Compound  System  Method  Remark  Result
an O vacancy with added 2 F near the interface of SiO2 on Si0.75Ge0.25(001) strained to Si  1.8 Å into the amorphous SiO2 from interface 1  r²SCAN  one site in one model; its depth differs with its charge; not checked against measurements  passivation reaction energy relative to F2 molecules, with the Fermi level at Si0.75Ge0.25 midgap (negative if exothermic) -9.12 eV; passivation reaction energy (negative if exothermic) from 2 HF, releasing H2 (Fermi level at mid-gap of Si0.75Ge0.25) -3.49 eV
substitutional aluminum (Al_In) with additional fluorine near the a-HfO2/a-In2O3 heterointerface  at a depth of 6.7 Å in amorphous In2O3 from interface 1  HISS  one site in one model; includes a wider rearrangement of the stack; not checked against measurements  passivation reaction energy at the midgap Fermi level of amorphous In2O3, chemical potential set by F2 molecules (negative if exothermic) -3.13 eV; reaction energy of passivation by HF with release of 1/2 H2, Fermi level at midgap of amorphous In2O3 (negative = exothermic) -0.09 eV
complex of one oxygen vacancy and 2 fluorine atoms near the a-La2O3/a-SiO2 interface  at a depth of 0.5 Å in amorphous La2O3 from interface 1  HSE  one site in one model; not checked against measurements  passivation reaction energy at the midgap Fermi level of amorphous La2O3, chemical potential set by F2 molecules (negative if exothermic) -10.01 eV; passivation reaction energy (negative if exothermic) from 2 HF, releasing H2, Fermi level at mid-gap of amorphous La2O3 -4.20 eV
a Ge dangling bond (backed by two Ge and one Si) with added F near the interface of SiO2 on relaxed Si0.25Ge0.75(001)  0.5 Å into the Si0.25Ge0.75 from interface 2  r²SCAN  one site in one model; the site was built around H, so may be tight; a lower structure may be missing; not checked against measurements  passivation reaction energy relative to F2 molecules, with the Fermi level at Si0.25Ge0.75 midgap (negative if exothermic) -3.67 eV; energy of passivation by HF with release of 1/2 H2 (exothermic if negative), Fermi level at mid-gap of Si0.25Ge0.75 -0.86 eV
substitutional carbon (C_O) with additional fluorine near the a-SiO2/a-InGaZnO4 heterointerface  at a depth of 4.0 Å in amorphous InGaZnO4 from interface 1  HSE  one site in one model; includes a wider rearrangement of the stack; an unsure charge correction; not checked against measurements  passivation reaction energy at the midgap Fermi level of amorphous InGaZnO4, chemical potential set by F2 molecules (negative if exothermic) -2.28 eV; reaction energy of passivation by HF with release of 1/2 H2, Fermi level at midgap of amorphous InGaZnO4 (negative = exothermic) 0.63 eV
an O vacancy with added F near the interface of amorphous Al2O3 on SnO(001)  2.7 Å into the SnO from interface 1  HSE06+D3(BJ)  one site in one model; includes a wider rearrangement of the stack; a lower state of another sort isn't counted; not checked against measurements  passivation reaction energy relative to F2 molecules, with the Fermi level at SnO midgap (negative if exothermic) -2.78 eV; energy of passivation by HF with release of 1/2 H2 (exothermic if negative), Fermi level at mid-gap of SnO 0.12 eV
As vacancy with extra F near the In-terminated InAs(001)/Al2O3 interface  2.0 Å into the InAs from interface 1, its upper cation-terminated (001) face against Al2O3  HISS  one site in one model; includes a wider rearrangement of the stack; the defect moves or rebonds away from this site; its depth differs with its charge; not checked against measurements  passivation reaction energy relative to F2 molecules, with the Fermi level at InAs midgap (negative if exothermic) -3.38 eV; energy of passivation by HF with release of 1/2 H2 (exothermic if negative), Fermi level at mid-gap of InAs -0.34 eV
V_O–F complex near the m-HfO2(001)/a-SiO2 interface  at a depth of 0.6 Å in amorphous SiO2 from interface 1  r²SCAN  one site in one model; not checked against measurements  passivation reaction energy (negative if exothermic) exchanging atoms with F2 molecules (Fermi level at mid-gap of monoclinic HfO2) -4.33 eV; passivation reaction energy (negative if exothermic) from HF, releasing 1/2 H2 (Fermi level at mid-gap of monoclinic HfO2) -1.51 eV
an O vacancy with added 2 F near the interface of amorphous HfO2 on monolayer MoS2  1.1 Å into the amorphous HfO2 from interface 1  HISS  one site in one model; the defect moves or rebonds away from this site; a lower structure may be missing; not checked against measurements  passivation ΔE referenced to molecular F2, midgap Fermi level of single-layer MoS2, negative if exothermic -6.16 eV; passivation reaction energy (negative if exothermic) from 2 HF, releasing H2 (Fermi level at mid-gap of monolayer MoS2) -0.08 eV